Computed values

r2SCAN+D3(BJ) gives monoclinic ordered Ba0.5Ca0.5I0.25Br1.75 [Cm] a density of 3.700 g/cm³, a mean distance to the nearest neighbour of 2.986 Å, a lattice constant a of 12.79 Å, a lattice constant b of 9.106 Å, a lattice constant c of 10.25 Å and a β of the conventional cell of 128.5 °.